Calculated properties

formula; space group; case; theory; remark; surface energy σ [J/m^2]
trigonal SbPbAsO₆ (112̄0); P312; t_film = 5.2 Å; DFT-PBE; -; 0.53
tetragonal Li₂Sn₅ (1 0 0); P4/mbm; t_film = 15.2 Å; RPBE+D3; doubtful: it includes the strain energy of another functional's geometry; 0.59